First-principles data

HF-treated ZnO(10-10) (wurtzite, bare before treatment, 3.0 molecules adsorbed per nm²), cell area 1.34 nm² by r2SCAN+rVV10 (remark: from a provisional projection) → initial-state average ICOHP of the back bonds to Zn left unbroken, for surface O that gains 1 added H neighbours -2.56 eV, avg. ICOHP (O–Zn back bonds, intact), after modification, surface O bound to 1 added H -1.82 eV